Computed values

We ran r2SCAN ΔSCF on r2SCAN+rVV10 geometries on an O atom (in C2H3O2; bonded to C, and to Ti of the surface) of the adsorbed product of the step OH* + AcOH → OAc* + H2O on OH-terminated anatase TiO2(001) (4.7 terminal OH nm⁻²) (surface concentration Γ = 0.78 nm⁻²) (remark: not checked against measurements; the real surface's full reconstruction is left out; the product may have lower forms) and found that its O 1s XPS chemical shift referenced to the O atom bonded to C in the free AcOH molecule is -0.79 eV, its initial-state contribution to the oxygen 1s chemical shift from oxygen bonded to carbon in AcOH vapour is 1.55 eV and its O 1s BE shift due to final-state effects, referenced to O bound to C in AcOH vapor is -2.34 eV. We ran HSE06-D3(BJ)//r2SCAN+rVV10 on the etch step (*Ge)SiF3 + HCl(g) → *GeH + SiClF3(g) (HCl breaking the last Si-Ge back bond) on Ge(111), with one H on each top Ge atom (1.25 nm² cell) (remark: not checked against measurements) and found that its E_ads = E(surface + reactant) − E(surface) − E(reactant) is -0.22 eV, its reaction energy ΔEr (free reactants → free products) is -0.40 eV, its final-state energy relative to the separated reactants (products still adsorbed) is -0.65 eV and its desorption energy E_des of the volatile product is 0.26 eV. When a freestanding NW (wire axis ∥ [10-10], D = 0.46 nm) of Al3Ir (P6_3/mmc) (8 atoms per unit cell, composition Al6Ir2) is calculated with PBEsol on rescaled r2SCAN geometries (remark: partly reconstructed from the ideal cut), the density of states at the Fermi level is 0.861 states/(eV atom). We ran HISS on interstitial O near the interface of Al2SiO5 on GaN(0001) (1.3 Å into the amorphous Al2SiO5 from interface 2, the N face, (000-1), of GaN against Al2SiO5, bonded to 2 Al + 1 Si at charge +2, bonded to 3 Al at charge -2) (remark: one site in one model; the defect moves or rebonds away from this site; its depth differs with its charge; the same calculation in HSE06 missed its lab check) and found that its defect effective U parameter centered on charge state 0 is 2.89 eV. We ran optB88-vdW on rev-vdW-DF2 geometries on an ordered monolayer of the alcohol C18H38O (R-OH → RO* + ½ H2, R = octadecyl) on bare Cu(100) (4.51 molecules per nm², 2 per cell) (remark: this kind of calculation missed its lab check; such changes were mostly too negative; noisy by about 0.05 eV) and found that its ΔWF upon coating is -1.49 eV. We ran r²SCAN on an O atom (bonded to 3 In; 3.10 Å from the defect) at an O vacancy holding one H (charge +1; as H on metal; the missing O was bonded to 4 In; nearest metals In at 2.1 Å, In at 2.3 Å, In at 2.5 Å, In at 2.6 Å and Ga at 3.3 Å) in amorphous In-Ga-Zn-O (In:Ga:Zn = 4:1:1) (remark: not checked against measurements; a learned potential made the glass; without the cell's charged background, about 0.2 eV higher per unit of positive charge; with the core hole its sign may differ) and found that its initial-state O 1s core-level binding energy shift relative to the O average in the defect-free film is 0.23 eV and its initial-state chemical shift of the O 1s XPS binding energy from the same atom's defect-free value is 0.11 eV. We ran DD-PBE0 on HSE06 geometries on a Ta substitutional on Al (TaAl) in wurtzite aluminum nitride (charge -1, spin 3/2, about Cs symmetry, nucleus: Al with 4 N at 1.85 to 1.91 Å, 3.34 Å from the atom with the most spin) (remark: sensitive to the k-mesh) and found that its ²⁷Al quadrupolar coupling constant is -3.85 MHz and its atomic spin population (Voronoi partitioning) is 0.018 electrons. When interfacial Nb in the Rh(111)/Ti-TiN(111) coincidence interface (Ti-terminated TiN) (areal solute density 1/1.00 nm⁻², commensurate 16:13 surface cells, θ = 13.9°, ε(TiN) = -0.4%, -0.4%) is calculated with RPBE (remark: not checked against measurements; an idealized interface, with no sites tried inside the TiN), the E_seg at the most favorable segregation site, relative to a substitutional site in bulk Rh (negative if bound) is 0.14 eV.